{"compound": "Al2O3/cation-terminated In0.5Ga0.5As(001)", "system": "O vacancy (charge +2; 0.8 Å into the amorphous Al2O3 from the interface; nearest its centre are In at 2.5 Å, Al at 2.9 Å and O at 2.9 Å) in a stack", "method": "PBEsol on HSE06 geometries", "remark": "atoms' shifts narrowly missed their lab check; one small model of the interface; the alloy is an ordered stand-in; atoms move off their sites", "defect-induced initial-state ΔE_B(O 1s) for one atom at a distance of 3.9 Å from the defect center [eV]": 0.37, "defect-induced initial-state ΔE_B(O 1s) for one atom at a distance of 4.0 Å from the defect center [eV]": 0.41, "defect-induced initial-state ΔE_B(Al 2p) for one atom at a distance of 4.0 Å from the defect center [eV]": 0.37, "defect-induced initial-state ΔE_B(Al 2p) for one atom at a distance of 4.1 Å from the defect center [eV]": 0.38}
{"compound": "Al2O3/Ga-terminated GaAs(001)", "system": "Ga dangling bond (backed by two As and one O) (charge +1; 1.1 Å into the GaAs from the interface; nearest its centre are Ga at 0.0 Å, O at 1.9 Å and As at 2.3 Å) in a stack", "method": "PBEsol on HSE06 geometries", "remark": "atoms' shifts narrowly missed their lab check; one small model of the interface", "defect-induced initial-state ΔE_B(O 1s) for one atom at a distance of 3.3 Å from the defect center [eV]": 0.29, "defect-induced initial-state ΔE_B(Ga 2p) for one atom at a distance of 3.3 Å from the defect center [eV]": 0.29, "defect-induced initial-state ΔE_B(O 1s) for one atom at a distance of 3.5 Å from the defect center [eV]": 0.32, "defect-induced initial-state ΔE_B(Ga 2p) for one atom at a distance of 3.7 Å from the defect center [eV]": 0.28, "defect-induced initial-state ΔE_B(O 1s) for one atom at a distance of 3.8 Å from the defect center [eV]": -0.58, "defect-induced initial-state ΔE_B(Ga 2p) for one atom at a distance of 3.8 Å from the defect center [eV]": 0.21}
{"compound": "orthorhombic Hf0.5Zr0.5O2(100) on amorphous SiO2", "system": "O vacancy with 2 La in place of Hf and Zr beside it (charge -2; 0.8 Å into the orthorhombic Hf0.5Zr0.5O2 from the interface; nearest its centre are La at 1.7 Å, O at 1.9 Å and La at 1.9 Å) in a stack", "method": "PBEsol on HSE06 geometries", "remark": "atoms' shifts narrowly missed their lab check; one small model of the interface; the alloy is an ordered stand-in", "defect-induced initial-state ΔE_B(O 1s) for one atom at a distance of 1.9 Å from the defect center [eV]": -0.46, "defect-induced initial-state ΔE_B(O 1s) for one atom at a distance of 2.2 Å from the defect center [eV]": -0.97, "initial-state contribution to the defect-induced O 1s binding-energy shift ΔE_B of an individual atom 2.7 Å from the defect center (algebraically 3rd highest of 3 distinct shifts at that distance) [eV]": -1.28, "defect-induced O 1s BE shift without final-state effects (one atom 2.7 Å from the defect center, 2nd highest signed value of the 3 site types there) [eV]": -0.76, "defect-induced O 1s XPS binding energy shift in the initial-state approximation for the one atom of the highest-valued of 3 types located 2.7 Å from the center of the defect [eV]": -0.60, "defect-induced initial-state ΔE_B(O 1s) for one atom at a distance of 2.8 Å from the defect center [eV]": -0.61}
{"compound": "amorphous HfO2 on an amorphous SiO2 substrate", "system": "O vacancy with added H (charge +3; 0.9 Å into the amorphous HfO2 from the interface; nearest its centre are H at 0.0 Å, O at 1.0 Å and O at 2.3 Å) in a stack", "method": "PBEsol on HSE06 geometries", "remark": "atoms' shifts narrowly missed their lab check; one small model of the interface; includes a wider rearrangement of the stack; atoms move off their sites; the passivant doesn't stay bonded at the defect", "defect-induced initial-state O 1s binding-energy shift for one atom 3.6 Å from the defect center (lower-valued of 2 site types at that distance) [eV]": 0.46, "initial-state ΔBE(O 1s) due to the defect (single atom, higher ΔBE of 2 site types 3.6 Å from defect center) [eV]": 0.54, "defect-induced initial-state ΔE_B(O 1s) for one atom at a distance of 3.7 Å from the defect center [eV]": 0.60, "defect-induced initial-state ΔE_B(O 1s) for one atom at a distance of 3.9 Å from the defect center [eV]": 0.53}
{"compound": "a-HfO2-coated WSe2 monolayer", "system": "O vacancy (charge 0; 4.2 Å into the amorphous HfO2 from the interface; nearest its centre are Hf at 1.9 Å, Hf at 1.9 Å and Hf at 2.0 Å) in a stack", "method": "PBEsol on HSE06+D3(BJ) geometries", "remark": "atoms' shifts narrowly missed their lab check; one small model of the interface", "defect-induced initial-state O 1s binding-energy shift for one atom 2.9 Å from the defect center (lower-valued of 2 site types at that distance) [eV]": -0.06, "initial-state ΔBE(O 1s) due to the defect (single atom, higher ΔBE of 2 site types 2.9 Å from defect center) [eV]": 0.02, "defect-induced initial-state ΔE_B(O 1s) for one atom at a distance of 3.0 Å from the defect center [eV]": 0.08, "defect-induced initial-state ΔE_B(O 1s) for one atom at a distance of 3.1 Å from the defect center [eV]": -0.03, "defect-induced initial-state ΔE_B(O 1s) for one atom at a distance of 3.3 Å from the defect center [eV]": -0.07, "defect-induced initial-state ΔE_B(O 1s) for one atom at a distance of 3.5 Å from the defect center [eV]": -0.03}